Calculated properties

Ni2Co2SiGe3 (P1), periodic 2/2 multilayer; r2SCAN; ΔHf: -0.2 eV/atom
VScSi2 (Pmn21); PBE; ΔHf: -0.6 eV/atom
HfCo2Ge (P4/mmm); LDA; ΔHf: -0.4 eV/atom
B1 CsCl; PBE; ΔHf: -2.0 eV/atom [measured: CsCl (sII): formation enthalpy -433 kJ/mol (298.15 K)]
NbOS, sheet; MACE-MPA-0 (machine-learned potential) (remark: doubtful: it includes the strain energy of another functional's geometry); ΔHf: -1.5 eV/atom
Pd2SiGe (P21/c), periodic 2/2 multilayer; PBE (remark: doubtful: it includes the strain energy of another functional's geometry); ΔHf: -0.5 eV/atom
GaInYScN4 (R3m), periodic 1/1 multilayer; PBEsol; ΔHf: -0.9 eV/atom
ZnCd3S2Se2 (Pm); PBEsol (remark: doubtful: it includes the strain energy of another functional's geometry); ΔHf: -0.6 eV/atom